YNiB2 (Pnma, #62), spin-orbit: if heavy / r2SCAN with the coupling to phonons / r2SCAN electronic specific heat coefficient γ, including any spin-orbit correction: 7.13 mJ/(mol K²)